compound, system, method, rise of the HCl (at 28.3 fs) [Å], rise of the HCl (at 56.8 fs) [Å], rise of the HCl (at 89.8 fs) [Å], rise of the HCl (at 128.8 fs) [Å], rise of the HCl (at 170.8 fs) [Å], rise of the HCl (at 220.3 fs) [Å]
4.9 nm⁻² single-silanol α-cristobalite SiO2(101) modified by 4.9 nm⁻² HCl, "recoil ejection of HCl from the surface, HCl launched outward along the normal with 0.6858 eV, all its atoms at one velocity, no covalent anchoring, H sitting 0.34 Å lower than the highest atom, cell area 1.63 nm², 0 K, one run", r²SCAN molecular dynamics, 0.53, 1.01, 1.5, 2.02, 2.5, 3